Nb2Ta2GeSi (P4mm)
functional: MACE-MPA-0 (machine-learned potential)
remark: doubtful: the cell is unstable against strain in DFT
C11: 211.8 GPa
C12: 230.4 GPa
C13: 124.9 GPa
C33: 368.7 GPa
C44: 81.73 GPa